{"compound": "alpha-quartz SiO2", "space_group": "#154", "system": "Ge at the Si position next to a native O interstitial, +2 charge state, S = 1, near-C1 symmetry", "method": "PBEsol on HSE06 geometries", "N↑ − N↓ summed over all Ge atoms [electrons]": 0.00, "N↑ − N↓ summed over all O atoms [electrons]": 1.98, "N↑ − N↓ summed over all Si atoms [electrons]": 0.03}
{"compound": "rutile GeO2", "space_group": "P42/mnm", "system": "vacancy of O, charge +1, spin 1/2, about C2v symmetry", "method": "DFT-HSE06", "remark": "this charge is never the stable one", "N↑ − N↓ summed over all Ge atoms [electrons]": 0.55, "N↑ − N↓ summed over all O atoms [electrons]": 0.45}
{"compound": "zinc-blende SiGe", "space_group": "#216", "system": "P at the Ge position next to a vacancy on the Si sublattice, ordered alloy, charge state -1, S = 1, approximate C3v symmetry", "method": "DFT-HSE06", "remark": "the ground state is unsure", "N↑ − N↓ summed over all Ge atoms [electrons]": 1.31, "N↑ − N↓ summed over all P atoms [electrons]": 0.01, "N↑ − N↓ summed over all Si atoms [electrons]": 0.67}
{"compound": "β-Si3N4", "space_group": "P63/m", "system": "Ge on Si's site next to a vacancy of Si, charge -1, spin 1/2, about C1 symmetry", "method": "DD-PBE0 on HSE06 geometries", "N↑ − N↓ summed over all Ge atoms [electrons]": 0.00, "N↑ − N↓ summed over all N atoms [electrons]": 0.98, "N↑ − N↓ summed over all Si atoms [electrons]": 0.02}
{"compound": "diamond cubic Si", "space_group": "#227", "system": "Ge–vacancy pair, Q = +1, S = 1/2, point group ~Cs", "method": "DD-PBE0 on HSE06 geometries", "remark": "sensitive to the k-mesh", "N↑ − N↓ summed over all Ge atoms [electrons]": 0.06, "N↑ − N↓ summed over all Si atoms [electrons]": 0.94}